transition-state theory on r2SCAN+rVV10 predicts that tricarbonyl(trimethylenemethane)ruthenium adsorbed on a full inhibitor layer of (dimethylamino)trimethylsilane (bound by SiMe3(NMe2) + H* → SiC3H9* + C2H7N; 3.1 per nm²) on (-111) facet of monoclinic HfO2 bearing 2.3 terminal and 2.3 bridging hydroxyl (OH) groups per square nanometer (A = 1.31 nm², P = 10 Pa) (remark: not checked against measurements; with estimated vibrations) has a log10 θ_mol,eq (fractional, non-reactive) at 250 °C of -10.3.